Computed values

HSE06 run on Ta5Fe in P4/mmm, +2.4% biaxial strain in the (100) plane, other dimensions held (remark: without LO-TO splitting) finished: highest Γ-point phonon frequency = 193 1/cm